When RuPtGa2 (space group P4/mmm) is calculated with LDA, the N(E) within ~0.2 eV of E_F is 0.289 states/eV per atom and the mean Fermi velocity ⟨v_F⟩ is 5.583 10⁵ m/s.
We ran GGA-PBEsol on Cu2CdSiS2Se2 (space group Fmm2) (remark: doubtful) and found that its average ε_∞ is 9.078 and its polarization-averaged long-wavelength refractive index is 3.013.
When TiSnTe (space group P4/nmm) is calculated with AM05, the ΔH_f is -0.47 eV atom⁻¹.
We ran GLLB-SC on Ga4Te3Se (space group P3m1) (remark: doubtful) and found that its m_e* is 0.16 m₀.
When face-centered cubic Pt is calculated with r²SCAN, the e-ph coupling constant is 0.678 and the mean free path of electrons at 300 K is 5.118 nm. Measurements on it find an electron–phonon coupling constant of 0.6 (empirical, from tunnelling, Tc and specific heat).
We ran GGA-PBEsol on In3Ga2P2Sb3 (space group R3m) (-1% uniaxial deformation along [0001]) and found that its minimum optical phonon frequency ω_min at the Γ point (imaginary modes negative) is 26.45 1/cm.
We ran r2SCAN+rVV10 on La3FeSn (space group P4mm) and found that its N(E) within ~0.2 eV of E_F is 0.499 states/eV per atom.
When Cs2LiGaCl6 (space group Fm-3m) (at 1 GPa) is calculated with HSE, the computed energy band gap is 4.08 eV.